Simulation summary

Na5MoO4N (space group Cmcm) by r2SCAN + spin-orbit coupling → r2SCAN+SOC band gap 2.96 eV
Li4Al3Ge3O12Br (space group P-43n) by r2SCAN + spin-orbit coupling → r2SCAN+SOC band gap 4.36 eV